Computed values

When the gallium–osmium neutral-atom pair in isolation (b = 0 trajectory on the lowest electronic state found, as a function of relative translational energy) is calculated with scalar-relativistic ωB97M-V (remark: not checked against measurements), the distance of closest approach r0 at E = 300 eV is 0.886 Å, the distance of closest approach r0 at E = 1000 eV is 0.663 Å and the distance of closest approach r0 at E = 3000 eV is 0.4896 Å.

We ran scalar-relativistic ωB97M-V on the selenium–palladium neutral-atom pair in isolation (b = 0 trajectory on the lowest electronic state found, as a function of relative translational energy) (remark: not checked against measurements) and found that its distance of closest approach r0 at E = 1 eV is 1.802 Å, its distance of closest approach r0 at E = 3 eV is 1.719 Å, its distance of closest approach r0 at E = 10 eV is 1.561 Å, its distance of closest approach r0 at E = 30 eV is 1.361 Å, its distance of closest approach r0 at E = 100 eV is 1.115 Å and its distance of closest approach r0 at E = 300 eV is 0.889 Å.